Computed values

Calculations on TiGeO₄ (space group P3₁21, trigonal) with hybrid DFT (HSE06) yield an average volume per atom of 17.2 Å³/atom.

Calculations on Zn₃Pt₄Sc (space group P4/mmm, tetragonal) with DFT (r2SCAN) yield an average volume per atom of 14.9 Å³/atom.

With hybrid DFT (HSE06), we obtain for Pb2MnO4 (space group P42/mbc) a calculated min. direct gap of 1.84 eV.

With DFT (PBEsol), we obtain for AuTi₂C (space group P6₃/mmc, hexagonal) a G of 65 GPa and a Young modulus of 174 GPa.

Calculations on Au₂Zr₃LiN (space group Fd3̄m, cubic) with DFT (r2SCAN) yield a weighted surface energy of the Wulff shape of 1.42 J/m2, a surface area fraction of the dominant form on the equilibrium crystal shape of 69 %, a degree of flatness of the equilibrium particle shape of 1, an elongation of the Wulff polyhedron of 1, an equilibrium morphology sphericity of 0.93 and a formation energy at a particle size of 5 nm of -0.746 eV per atom.

Calculations on FeMnYO₄ (space group P2/m, monoclinic) with DFT (r2SCAN) yield an average volume per atom of 12.7 Å³/atom.

With DFT (r2SCAN), we obtain for RuPtBi₁₂Y₂O₂₄ (space group P1̄, triclinic) a calculated density of 8.33 g/cm^3, a decomposition energy (negative if stable) of 71 meV atom⁻¹ and a cohesive energy of the solid of 4.40 eV per atom.

Calculations on the (001) surface of CaSc4O6 (space group Cmcm) with DFT (r2SCAN) yield an E_vac − E_F of 2.88 eV.

Calculations on Li₂WO₄·H₂O (space group Ama2, orthorhombic) with DFT (r2SCAN) yield an enthalpy of formation of -1.97 eV per atom.

With DFT (r2SCAN), we obtain for Co₃Fe₂Mn (space group P3̄m1, trigonal) an average volume per atom of 11.5 Å³/atom.

Calculations on InHg₂LiS₄ (space group I4̄, tetragonal) with r2SCAN+rVV10 yield a bulk modulus of 51 GPa.

Calculations on the NiCaO₃ (021) surface (space group Pnma, orthorhombic) (ISPIN = 1) with DFT (r2SCAN) yield a surface energy of 1.45 J/m2.

Calculations on Zr₆Sc₃C₈ (space group P1, triclinic) with DFT (r2SCAN) yield an enthalpy of formation of -0.86 eV per atom.

With DFT (PBEsol), we obtain for Sc₄YSbAs₄ (space group I4/m, tetragonal) a calculated density of 5.30 g/cm^3, a decomposition energy (negative if stable) of 63 meV atom⁻¹ and an electronic density of states at the Fermi level N(E_F) of 0.15 per eV per atom.

With RPBE, we obtain for the Pd₇AgO₁₂ (001) surface (space group P2/m, monoclinic) (slab: large) a *OH adsorption energy ΔE from RPBE of 1.32 eV, a *OOH adsorption energy ΔE from RPBE of 4.22 eV and a DFT-RPBE adsorption energy of OH relative to that of OOH of -2.9 eV.

With r2SCAN+rVV10, we obtain for Bi₄Cu₂Te (space group R3̄m, rhombohedral) an enthalpy of formation of 0.07 eV per atom.